Simulation summary

Calculations on Nb8AsP7 in C2 (+0.5% uniaxial strain along [100]) with PBE yield a calculated E_gap of 0.00 eV.
With HSE06@PBE, we obtain for LiBaGaP2 in I-4m2 a calculated E_gap of 1.08 eV.
With LDA, we obtain for α-quartz silicon dioxide in P3221 (under biaxial strain of -2.4% in the (0001) plane) a calculated E_gap of 5.60 eV. As measured, unstrained SiO2 (quartz, P3121) has a band gap of 9.0 eV (approximate).
With HSE06@PBE, we obtain for Al2SeS in Pmn21 a calculated E_gap of 2.47 eV.
Calculations on TiV2NbO8 in Pmmm (uniaxially strained by +0.8% along [100]) with LDA yield a calculated E_gap of 0.00 eV.
Calculations on NaBaBi in P-62m (under biaxial strain of +2.25% in the (0001) plane, other dimensions fixed) with HSE06@PBE yield a calculated E_gap of 0.77 eV.
With HSE06, we obtain for nickel niobate (NiNb2O6) in P-1 a calculated E_gap of 3.72 eV. In the lab, NiNb2O6 (columbite-type orthorhombic, Pbcn) shows a band gap of 2.2 eV.
With r²SCAN, we obtain for cadmium sulphide (CdS) in P63/mmc a calculated E_gap of 1.22 eV. In the lab, CdS (phase not stated) shows a band gap of 2.43 eV (298 K, direct, bulk value).